Computed values

orthorhombic RbKNiP2 (Cmcm, orthorhombic) by r²SCAN → formation enthalpy -0.59 eV atom⁻¹
orthorhombic Na2CoS2 (Ibam, orthorhombic) by HSE06 → formation enthalpy -1.07 eV atom⁻¹
tetragonal Li2CrO4 (I-42d, tetragonal) by r²SCAN → formation enthalpy -2.13 eV atom⁻¹ [measured: Li2CrO4 (R-3): formation enthalpy -2.056 eV/atom (298 K)]
SrCa3Sn2 (I-42d) by r²SCAN → formation enthalpy -0.74 eV atom⁻¹
rhombohedral BeB2O4 (R-3, rhombohedral) by r²SCAN → formation enthalpy -2.71 eV atom⁻¹
RbLaSe4 (P4/nbm) by PBE → formation enthalpy -1.22 eV atom⁻¹
orthorhombic KTiCrH7 (Cmme, orthorhombic) by PBE → formation enthalpy -0.14 eV atom⁻¹
monoclinic Dy3Si2O6Cl5 (C2/m, monoclinic) by r²SCAN+rVV10 → formation enthalpy -3.15 eV atom⁻¹